Calculated properties

## rhombohedral Cl6LiNb (space group R-3, no. 148)
r2SCAN+rVV10 results
ρ_calc: 2.83 g/cm³
E_compound − E_competing phases: 21 meV/atom
cohesive energy: 3.73 eV atom⁻¹

## tetragonal I2Sb2SiZn2 (space group P-4m2, no. 115)
r2SCAN+D4 results
ρ_calc: 4.94 g/cm³

## LaIrAl (space group P4/nmm)
r2SCAN results
ρ_calc: 9.10 g/cm³
E_compound − E_competing phases: 28 meV/atom
cohesive energy: 5.74 eV atom⁻¹
D(EF): 0.72 per eV per atom

## delta-H2Y (space group Fm-3m, no. 225)
r2SCAN+rVV10 results
ρ_calc: 4.32 g/cm³
E_compound − E_competing phases: -26 meV/atom
cohesive energy: 3.83 eV atom⁻¹
D(EF): 0.21 per eV per atom
measured: density 4.41 g/cm³

## orthorhombic Al5Sb2Zr3 (space group Cmmm, no. 65)
r2SCAN results
ρ_calc: 5.52 g/cm³
cohesive energy: 4.47 eV atom⁻¹
D(EF): 0.29 per eV per atom

## C15 TaV2
r2SCAN results
ρ_calc: 10.50 g/cm³
E_compound − E_competing phases: 15 meV/atom
cohesive energy: 5.89 eV atom⁻¹
D(EF): 1.72 per eV per atom

## TmNi4In (space group F-43m)
r2SCAN results
ρ_calc: 10.33 g/cm³
E_compound − E_competing phases: -44 meV/atom
D(EF): 0.74 per eV per atom

## tetragonal Ir2Zr (space group I-42d, no. 122), nonmagnetic calculation
r2SCAN results
ρ_calc: 15.75 g/cm³
cohesive energy: 7.44 eV atom⁻¹
D(EF): 0.904 per eV per atom

## L10 AuCu (space group P4/mmm, no. 123), nonmagnetic calculation
r2SCAN results
ρ_calc: 14.89 g/cm³
cohesive energy: 3.71 eV atom⁻¹
D(EF): 0.28 per eV per atom
measured: AuCu (tetra-auricupride, P4/mmm): density 15.03 g/cm³

## Heusler Pd2SnY
r2SCAN+rVV10 results
ρ_calc: 9.20 g/cm³
E_compound − E_competing phases: 20 meV/atom
cohesive energy: 5.08 eV atom⁻¹
D(EF): 0.45 per eV per atom

## orthorhombic Au3BaCa2 (space group Cmcm, no. 63)
PBE results
ρ_calc: 7.75 g/cm³
E_compound − E_competing phases: 25 meV/atom
cohesive energy: 3.24 eV atom⁻¹
D(EF): 0.56 per eV per atom

## CsPt2Si2 (space group I4/mmm)
r2SCAN results
ρ_calc: 7.70 g/cm³
cohesive energy: 4.81 eV atom⁻¹
D(EF): 0.524 per eV per atom

## hexagonal Al7C7Ho2K (space group P-6m2, no. 187)
r2SCAN results
ρ_calc: 4.74 g/cm³
E_compound − E_competing phases: 49 meV/atom

## tetragonal CsIr4LiSi3 (space group P4/mmm, no. 123)
PBE results
ρ_calc: 9.64 g/cm³
E_compound − E_competing phases: 117 meV/atom
cohesive energy: 5.53 eV atom⁻¹
D(EF): 0.26 per eV per atom

## tetragonal AgLiO (space group I4/mmm, no. 139)
r2SCAN results
ρ_calc: 5.49 g/cm³
E_compound − E_competing phases: -6 meV/atom
cohesive energy: 3.55 eV atom⁻¹

## orthorhombic Ge3SeTi2 (space group Cmcm, no. 63)
r2SCAN results
ρ_calc: 6.55 g/cm³
E_compound − E_competing phases: 47 meV/atom
cohesive energy: 4.55 eV atom⁻¹
D(EF): 0.26 per eV per atom